First-principles data

WC in No. 187, vacancy-assisted Ge migration, on C's site, paired with a vacancy of C by RPBE on r2SCAN geometries (remark: not checked against measurements) -> solute–vacancy binding enthalpy at 0 K (positive when the pair is bound) 0.21 eV